DFT results

HSE06-D3(BJ)//r²SCAN+rVV10 gives the reaction O-H* + O-ZnEt* → (O)2Zn* + C2H6 (later ligand exchange; following O-H* + ZnEt2 → O-ZnEt* + C2H6; the grafted Zn is bonded to two O of the surface) on amorphous InGaZnO4 with 6.9 OH per nm² (1.16 nm² cell) (remark: r2SCAN+rVV10 missed its lab check on barriers; a higher saddle may lie on the way; may be largely strain; one patch of a glass that a learned potential made) an energy barrier of 1.78 eV and a ΔE‡_rev (adsorbed products) of 0.88 eV.
r²SCAN with HSE06 band edges predicts that a Mn interstitial (Mn_i) in β-trisilicon tetranitride (remark: a lower state may be missing; such peaks were too low in GaN) has a luminescence peak if a centre of charge +2 captures an electron radiatively of 2.43 eV.
rev-vdW-DF2 predicts that SiCl2I2(ads) → SiClI2(ads) + Cl(ads) on Si-terminated tetragonal MoSi2(112) (remark: this method missed its lab check; the path may rise further; the barrier may be far too high, as the path may not begin at the reactant's lowest pose; only an estimate, as no saddle converged) has an E_TS − E(gas-phase reactant) of -0.50 eV.
ωB97M-V//PBE0-D3(BJ) gives the gas-phase reaction InH2(tBu) → InH3 + Me2C=CH2 (remark: not checked against measurements) an enthalpy of activation, ΔH‡, at T = 298 K for one step of 150.1 kJ/mol, a G_TS − G_reactants at 298 K and 1 bar, single step of 155 kJ/mol, a G_TS − G_reactants at 500 K and 1 bar, single step of 158 kJ/mol and a G_TS − G_reactants at 700 K and 1 bar, single step of 161 kJ/mol.